Simulation summary

## LaRuRhAs2 (I-4m2), neutral La-on-Ru antisite, 25-atom cell
HSE06 hybrid DFT results
DOS within ~0.4 eV of E_F: 0.372 states/eV per atom